DFT results

Task: estimate the r2SCAN+D3(BJ)-ATM+SOC result for the point defect Bi_Mg in tetragonal MgCdZn₂O₄ in P-42m, No. 111 (1 out of 4).
Answer: energy of substitution 5.39 eV

Q: What does r2SCAN+rVV10 give for trigonal MnIr₃Al₂ in P-3m1, No. 164?
A: The density of states within about 0.4 eV of the Fermi energy is 0.307 states/eV per atom, the spin polarisation of the electronic states near the Fermi level is 60.50 % and the highest spin magnetic moment among all atomic sites is 3.781 μB.

Task: estimate the GGA-PBEsol result for the (100) surface plane of monoclinic Nb₅In₂ in C2/m, No. 12 (d_slab = 5.0 Å) (remark: doubtful).
Answer: density of states within about 0.2 eV of the Fermi energy 1.224 states/eV per atom

Q: What does r2SCAN meta-GGA give for the (100) surface plane of monoclinic Fe₂Ni₅ in C2/m, No. 12 (d_slab = 5.0 Å)?
A: The work function is 4.61 eV.

Task: estimate the MS-B86bl result for the (100) surface of SrScAs in P4/nmm (19.1 Å film) (remark: doubtful: it includes the strain energy of another functional's geometry).
Answer: surface energy per unit area 0.74 J m-2

Q: What does TASK give for monoclinic BiSb₃S₆ in P2₁/m, No. 11?
A: The theoretical maximum bandgap in the neighbourhood of the Fermi energy is 1.767 eV and the theoretical occupied-unoccupied gap is 1.767 eV.

Q: What does HSE06 hybrid DFT give for the (111) surface plane of body-centered cubic vanadium metal (d_slab = 7.7 Å)?
A: The theoretical energy band gap is 0.00 eV.
When bulk V (Im-3m) is measured, the band gap is 0 eV (a metal, no gap).

Q: What does HSE06 hybrid DFT give for the (11-20) surface plane of rhombohedral Ca₂Mg₂Cu in R-3m, No. 166 (d_slab = 10.4 Å)?
A: The work function is 3.30 eV.

Task: estimate the GGA-PBEsol result for the (110) surface plane of tetragonal MgHf₂Zr in P4mm, No. 99 (d_slab = 6.6 Å).
Answer: work function 3.73 eV

Q: What does r2SCAN+rVV10 give for the (100) surface plane of Gd2S3-type scandium sesquioxide in Pnma, No. 62 (d_slab = 11.2 Å)?
A: The valence band maximum below the vacuum level is 6.96 eV.

Task: estimate the PET-OMat-S (machine-learned potential) result for the (11-20) surface of Li2UN2 in P-3m1 (8.6 Å film).
Answer: surface energy per unit area 1.05 J m-2

Q: What does GGA-PBEsol give for orthorhombic Y₃Pd₄Ga₄ in Immm, No. 71?
A: The average volume per atom is 18.5 Å^3/atom.

Task: estimate the r2SCAN meta-GGA result for the point defect Ta_Nb× in orthorhombic Ta₄NbMo₃ in Pmmm, No. 47 (32-atom simulation cell).
Answer: average outward displacement of the defect's nearest neighbors 0.007 Å and maximum host-atom displacement Δr_max 0.025 Å

Q: What does GGA-PBEsol give for the (100) surface plane of monoclinic FeIr₂Ni₈ in C2/m, No. 12 (d_slab = 12.3 Å)?
A: The work function is 4.91 eV.

Task: estimate the GFN1-xTB (tight binding) result for Ga substituting for Sn in SnSi5C6 in Pmm2 (1 in 6).
Answer: theoretical maximum bandgap in the neighbourhood of the Fermi energy 1.734 eV and theoretical occupied-unoccupied gap 0.000 eV

Task: estimate the LAK result for the point defect Li_Ge (site 2 of 2) in trigonal ScGe₂BiSe₅ in P3m1, No. 156 (1 out of 8).
Answer: density of states within about 0.4 eV of the Fermi energy 0.116 states/eV per atom

Q: What does HSE06 hybrid DFT give for the (10-11) surface plane of trigonal MgBe₂N₂ in P-3m1, No. 164 (d_slab = 6.8 Å)?
A: The average nearest-neighbour interatomic distance is 1.805 Å, the distance between the top and bottom atomic planes of the slab is 5.413 Å and the minimum interatomic distance is 1.679 Å.

Task: estimate the r2SCAN meta-GGA result for monoclinic La₂GaAl₂Si₃ in Pm, No. 6.
Answer: average volume per atom 20.8 Å^3/atom

Q: What does MACE-MPA-0 (machine-learned potential) give for RuRh2Pd in P4/mmm?
A: The G_Hill is 128.7 GPa, the E_VRH is 329.1 GPa, the elastic stiffness coefficient c11 is 469.1 GPa, the elastic stiffness coefficient c12 is 102.1 GPa, the elastic stiffness coefficient c13 is 184.3 GPa and the elastic stiffness coefficient c33 is 351.9 GPa.

Q: What does SevenNet-l3i5 (machine-learned potential) give for the point defect Si_Ge (next to 4 Ge and 4 Zr) in tetragonal ZrAuGe₂ in P4/nmm, No. 129 (1 out of 16)?
A: The energy of substitution is 0.06 eV.

Q: What does HSE06 hybrid DFT give for the point defect Au_Al× (site 2 of 3) in tetragonal La₂Au₃AgAl₄ in P-4m2, No. 115 (30-atom simulation cell)?
A: The density of states within about 0.4 eV of the Fermi energy is 0.465 states/eV per atom.

Q: What does MACE-MPA-0 (machine-learned potential) give for tetragonal NaAgGa₂Se₄ in I-4, No. 82?
A: The G_Hill is 11.20 GPa, the E_VRH is 30.57 GPa, the maximum phonon frequency at Γ (simulation cell) is 226.4 1/cm, the VRH Poisson's ratio is 0.364, the polycrystalline longitudinal sound velocity is 3.393 km/s and the transverse wave speed cT in a polycrystalline solid is 1.567 km/s.

Q: What does HSE06 hybrid DFT give for the (100) surface plane of K2NiF4-type SRO214 (d_slab = 3.8 Å) (remark: doubtful)?
A: The work function is 3.45 eV.

Task: estimate the EV93 result for the (100) surface of BaMgS2 in Pnma (3.6 Å film).
Answer: theoretical minimum direct band gap 2.103 eV